DFT results

When the (N_O–Mg_In) defect complex in bixbyite In₂O₃ (Ia3̄, #206) (charge +2, spin 1, on the In site with 6 O at a mean 2.19 Å, about C1 symmetry, nucleus: In with 5 O at 2.07 to 2.19 Å, 3.07 Å from the atom with the most spin) is calculated with HSE06 hybrid DFT, the ¹¹⁵In nuclear quadrupole coupling constant is -118 MHz, the nuclear quadrupole coupling asymmetry η is 0.60, the Voronoi atomic spin population ρ is 0.001 electrons, the site-projected net spin of s character (PAW sphere) is -0.001 electrons and the p-orbital spin population in the atom's PAW sphere is -0.001 electrons.